Simulation summary

An isolated sheet of H2 Li1 N1 (space group C2/c, no. 15) (3 monolayers) was studied in optB88-vdW, where its CBM depth below vacuum equals 1.76 eV.